According to BLYP, the (110) facet of Sc3Au2Cu (P4/mmm) (11.7 Å film) has a density of states N(E) averaged over approximately E_F ± 0.2 eV of 0.821 states/eV per atom. According to HSE06, ordered CuGaTe0.5S1.5 (C2) has an absorption edge at α = 10 μm⁻¹ of 2.821 eV, a reflectance R at λ = 589 nm of 25.69 %, a real part of the complex refractive index at 589 nm of 3.045, an extinction coefficient at 589 nm of 0.170, a real part of the complex refractive index at 193 nm of 2.645 and an extinction coefficient at 193 nm of 1.785. According to MACE-MPA-0 (machine-learned potential), BaSO4 (Pnma) has an E_f of -2.42 eV/atom. In experiments on it, the formation enthalpy is -1473.2 kJ/mol (baryte). According to r2SCAN, Rh8FeCo (Cmmm) (remark: doubtful: it includes the strain energy of another functional's geometry) has an E_f of -0.01 eV/atom. At the r²SCAN+rVV10 level, Zn_Co (next to 9 Co and 3 Ir) in IrCo5 (P-62m) (1 in 30) shows a density of states N(E) averaged over approximately E_F ± 0.4 eV of 0.807 states/eV per atom, a spin polarisation in the vicinity of the Fermi level of -61.89 % and a largest local spin magnetic moment μ_spin of 1.932 μB. At the r2SCAN level, Ga_Ni (next to 3 Co, 3 Cu and 6 Ni) in CoNiCu2 (P3m1) (25% Ga) (remark: doubtful) shows a cell length c of 16.41 Å. At the r2SCAN level, S_Br in FrMnBr3 (P63/mmc) (1 in 18) (remark: not the ground state) shows a net spin magnetization integrated over the cell of 29 μB and a largest local spin magnetic moment μ_spin of 4.596 μB. At the PBEsol level, N_i× in CaRh2 (Fd-3m) (24-atom cell) shows a density of states N(E) averaged over approximately E_F ± 0.4 eV of 0.907 states/eV per atom. At the r2SCAN level, V4Ga3Si5 (P1) (remark: doubtful: the reference from which the result counts may be unsound) shows a VGa2–VSi2 mixing energy (Fddd endmembers as reference) of -30.10 meV per atom. According to r²SCAN+rVV10+SOC, rock-salt InP (Fm-3m) (remark: doubtful) has a density of states N(E) averaged over approximately E_F ± 0.4 eV of 0.377 states/eV per atom. According to r2SCAN, the (110) facet of PdNiIn2 (Fm-3m) (6.8 Å film) has a density of states N(E) averaged over approximately E_F ± 0.2 eV of 0.566 states/eV per atom. At the LDA level, the (001) facet of MgRh4Se8 (F-43m) (5.2 Å film) shows a density of states N(E) averaged over approximately E_F ± 0.2 eV of 0.748 states/eV per atom. According to PBEsol, ordered HgSn2Te0.5S0.5Se2 (Cmmm) has a volume per atom of 25.4 Å3/atom. According to r²SCAN+D3(BJ), a nanosheet of NbTeI3 (P2/c) (2 layers) has a mean distance to the closest neighbouring atom of 2.797 Å, a thickness t measured between outermost atomic centres of 13.60 Å and a mean interlayer distance of 7.485 Å. According to PBEsol+D3(BJ), Sb_Mg (12-fold site) in MgB7 (C2/m) (1 in 8) (remark: doubtful: it includes the strain energy of another functional's geometry) has a ΔE_sub of 6.56 eV. At the r2SCAN level, Ag_Rh (next to 6 Lu and 3 Sn) in LuRhSn (P31m) (1 in 9) shows a lattice constant a of 7.619 Å, a cell length c of 3.615 Å, a mean dopant-site bond length (CN = 9) of 2.983 Å and a relative change in mean atomic volume of 0.905 %. According to HSE06, As substituting for S (next to 1 Hg and 3 Zn) in HgZn2S2Te (P3m1) (1 in 8) has a computed largest spacing between adjacent energy levels near the Fermi level of 0.949 eV and a computed ε(lowest unoccupied) − ε(highest occupied) of 0.000 eV. According to r²SCAN+rVV10, Zr5Ag (P4/mmm) has a density of states N(E) averaged over approximately E_F ± 0.4 eV of 1.020 states/eV per atom. At the optPBE-vdW level, Ti4W4Co4NiPt3 (Immm) shows a volume per atom of 14.1 Å3/atom. At the rev-vdW-DF2 level, Vac_Te× (site 2 of 7) in Cd2Zn5Te7 (R3m) (42-atom cell, from the pure elements) (remark: doubtful: it includes the strain energy of another functional's geometry) shows an E_f of 2.81 eV. According to WC, Y5Ag (P4/mmm) has a density of states N(E) averaged over approximately E_F ± 0.4 eV of 1.525 states/eV per atom. At the mBEEF level, MoPtNi2 (I4/mmm) (remark: doubtful: it includes the strain energy of another functional's geometry) shows an E_f of -0.15 eV/atom. According to r²SCAN+SOC, the (11-20) surface of ScAuGa (P63/mmc) (8.8 Å film) has a WF of 4.47 eV. At the PBEsol level, Co2NiB (I-4) shows a volume per atom of 9.0 Å3/atom.